Simulation summary

clean W(110) surface, full inhibitor layer of aniline (bound by aniline → C6H6N* + ½ H2), 1.48 nm² supercell, coverage of 2.7 molecules/nm² by r²SCAN+rVV10 → E_vac − E_F 3.13 eV